{"compound": "α-Al2O3", "space_group": "R-3c", "system": "Ga_Al–La_Al complex, net charge -2 e", "method": "DFT (r2SCAN)", "Bader charge on a single Al atom at 4.1 Å from the defect centre [e]": 2.52, "Bader charge on a single O atom at 4.1 Å from the defect centre [e]": -1.64}
{"compound": "ZnInGaO4", "space_group": "R3m", "system": "Ba_In defect, ordered host, defect charge -1, defect density 1E20/cm³, carrier scattering of phonons omitted, direction-averaged", "method": "PBEsol (partly with r2SCAN force constants) + T-matrix and Boltzmann transport", "remark": "the same calculation in r2SCAN missed its lab check on dopants that give free carriers; the defect's scattering is probably a little low; the real, disordered material conducts heat much less well", "lattice contribution to the thermal conductivity at 200 K [W/m·K]": 28.9, "lattice contribution to the thermal conductivity at 400 K [W/m·K]": 13.3, "lattice contribution to the thermal conductivity at 600 K [W/m·K]": 8.76}